crystal  space group  system  observed  theory  remark  calculated bandgap [eV]
Mg2Al  C2/c, no. 15  -  -  PBEsol  -  0.00
Pd2Au2Al  I4/mmm  -  -  PBEsol  -  0.00
K2Al2S3Te  C2, no. 5  constrained to the Ag2Al2S3Te lattice  -  PBEsol+D3(BJ)  -  2.46
Fe5In  P4/mmm, no. 123  -  -  r2SCAN  -  0.00
HfVPt2Se8  P2/m, no. 10  magnetic moments reversed on every other (001) plane  -  rVV10  -  0.00
Tl4Sb3PS4  Cm  -  -  PBEsol  -  0.00
SrCu6F8  R-3  +1.5% biaxial strain in the (0001) plane  -  evGW0@r²SCAN  -  1.91
MoSn3S6Se2  C2/m  at 2 GPa  -  r2SCAN  -  0.00
Sr3Sn2GeF18  R32  -  -  PBEsol  -  5.56
Li2ZnSiTe4  P1, no. 1  -  -  PBEsol  -  0.77
MoSeTe  P1, no. 1  -  -  TM  -  0.00
MnGeO2  Cmc21, no. 36  -  -  HSE06  -  2.49
TiN2  Pnnm, no. 58  constrained to the RuN2 lattice  -  SCAN+rVV10  -  0.00
orthorhombic perovskite BaTiO3  -  +1.8% [001]/[010] shear strain  unstrained BaTiO3 (tetragonal, P4mm): band gap 3.2 eV  WC  -  2.23
K4Cd4As2BiSb  I4mm  -  -  HSEsol  -  0.48
Cd5Hg2STe6  Cm  +2.4% biaxial strain in the (001) plane  -  PBEsol  doubtful: the gap is so narrow that the bands may be crossed or inverted  0.14
C34H26  P-1, no. 2  at a pressure of 1 GPa  -  TM  -  1.60
InGa2AlP2N2  P2, no. 3  -2% [010] uniaxial strain  -  AM05  -  0.00
TlSbF8  Amm2, no. 38  -  -  GW (G₀W₀@r²SCAN)  -  3.51
Bi2InO4F  C2/m, no. 12  (001) in-plane biaxial strain of +1.6%  -  PBEsol+D3(BJ)  -  2.03
YFe2Al2  I4/mmm, no. 139  spin-polarized, FM  -  AM05  -  0.00
V3FeAl2C2  P3m1, no. 156  (0001) in-plane biaxial strain of -2%  -  PBEsol  -  0.00
W3Co2Al3  P-62m  +2.4% biaxial strain in the (11-20) plane  -  HISS  -  0.00
Ru3CuAl4  Cmmm, no. 65  -  -  HSE06  -  0.00
NaTlGeF6  F-43m, no. 216  -  -  HSE06@PBE  -  6.46
Fe4Pt  I4/m  spins parallel  -  LDA  -  0.00
NbWSe4  Pm, no. 6  -  -  PBEsol+SOC  -  0.00
Ti2Ir2Co2ZnAl  P-4m2  -  -  PBEsol+SOC  -  0.00
CmPt2  Fd-3m, no. 227  at a pressure of 6 GPa  -  HSE06  -  0.00
Cu2ZnHfS4  I-4  -  -  r²SCAN-L  -  1.44
MgTaRu2  Fm-3m  -  -  LDA  -  0.00
C8H6O2  P21/c, no. 14  -  -  DD-r²SCANH  -  5.26